DFT (PBE) predicts that GeN2OSi in P2_1 has a theoretical energy gap of 3.64 eV. WC gives Ta4W4SiCN4 in C222 a theoretical energy gap of 0.00 eV.